Simulation summary

ZrSi₂ (zirconium disilicide) (No. 63), neutral point defect v_Si (next to 2 Si and 6 Zr), in the silicon-rich limit, using a cell of 30 atoms
functional: WC
remark: doubtful: it includes the strain energy of another functional's geometry
formation energy: 1.48 eV

PbSnS₂ (No. 38), 2D sheet, number of layers: 2
functional: rVV10
cleavage energy: 0.58 J/m²

GeSi₂ (No. 15), (001) face, 16.2-Å-thick slab passivated with hydrogen
functional: GGA-PBE
ionization potential: 4.42 eV

BaNa₂S₂ (No. 164), (112̄0) face, 11.4 Å thick film
functional: HSE06@PBE
electron affinity: 1.78 eV

Cu3Au-type Pt₃Mn
functional: GGA-PBE
density of states within about 0.2 eV of the Fermi level: 0.811 states/eV per atom
spin polarisation near the Fermi level: 21.61 %
largest spin moment on one atom: 3.807 μB
experimental value: ordered moment = 3.64 μB (Cu3Au type, for Mn)

body-centered cubic tantalum, neutral point defect v_Ta, 32-atom simulation cell
functional: GGA-PBEsol
density of states within about 0.4 eV of the Fermi level: 1.173 states/eV per atom

NbMo₃C₂N₂ (No. 156), (0001) biaxial strain, ε∥ = +1.2%
functional: GGA-PBE
density of states within about 0.4 eV of the Fermi level: 0.314 states/eV per atom

TiGeSi₂N₄O₂ (No. 1)
functional: GGA-PBE
remark: doubtful
hole mass (harmonic mean over directions): 1.798 m_e

Mg3CdH2F6 (C2/m)
functional: GGA-PBEsol
remark: doubtful
hole mass (harmonic mean over directions): 1.918 m_e

LiCl (P63mc), (10-10) surface, 3.4 Å film
functional: GGA-PBE
ionization potential: 7.61 eV

TaNbRu₅Co (No. 71), vanadium at the Nb position, substituted fraction x = 1/4
functional: r²SCAN
density of states within about 0.4 eV of the Fermi level: 1.060 states/eV per atom

ThCd₂ (No. 191), (112̄0) face, 7.5 Å thick film
functional: r²SCAN
mean distance to the nearest neighbour: 3.090 Å
distance between the film's outermost nuclei: 5.376 Å
shortest distance between two atoms: 2.952 Å

cubic K2SiF6 (Fm-3m), (110) surface, 8.6 Å film
functional: GGA-PBEsol
electron affinity: 1.48 eV

ordered CdS₀.₅Se₀.₅ (No. 123), neutral point defect S_Se, 32-atom host supercell, chemical potentials taken from the elemental phases
functional: GGA-PBE
remark: doubtful: it includes the strain energy of another functional's geometry
formation energy: -0.30 eV

ordered Mo₀.₅W₀.₅Te₂ (No. 12), 2D sheet, 1L
functional: PBE0@PBE
calculated smallest direct gap: 2.159 eV

ZnSe, (10-10) film, about 10 Å thick
functional: GGA-PBE
ionization potential: 5.61 eV